compound, space group, case, method, remark, result
ordered Hf0.5Zr0.5O2, Pc, "carbon on the oxygen site (CO), on the O site with 2 Hf + 2 Zr neighbours at a mean 2.19 Å, net spin 1 μB at charge +5 and 0 μB at charge +4", r²SCAN + one-dimensional multiphonon theory with HSE06 coupling, "it has rearranged away from the named sites; one charge is never the lowest (negative U); an unsure charge correction; a lower structure may be missing; the host also self-traps holes; the repulsion is overstated; such values missed their lab check badly, and real capture can be far faster", σ_p(T = 300 K) for direct multiphonon capture of a hole at a defect of charge +4 3.1e-21 cm²
4H-CSi, -, "phosphorus on the carbon site next to titanium on the silicon site (PC–TiSi), 4H polytype, charge +1, on the C site with 4 Si at 1.89 Å and the Si site with 4 C at 1.88 to 1.89 Å, atom: P with 3 Si at 2.16 Å and 1 Ti at 2.39 Å, part of the defect", DFT-r2SCAN, -, P Bader charge q (ground state) -1.81 e
clean Nb(110), -, "ordered monolayer of the thiol C10H5F17S (R-SH → RS* + ½ H2, R = 1H,1H,2H,2H-perfluorodecyl), 2.61 molecules per nm², 1 per cell", optB88-vdW on rev-vdW-DF2 geometries, not checked against measurements, grafting energy per molecule from the vapour onto the ungrafted surface (favourable when negative) -3.75 eV
SiF3 on Ru/Si-terminated RuSi(110) (CsCl type) with 12.3 F/nm² precoverage, -, 0.97 nm² cell, rev-vdW-DF2, this method missed its lab check on clean surfaces; the surface itself rearranges; the layer rearranges into a lower form than its reference; an adsorbed state may be short-lived; the layer has a lower arrangement that the search missed; may include a further rebuilding of the surface, formation energy w.r.t. HF(g) + SiH4(g) + H2(g) -3.91 eV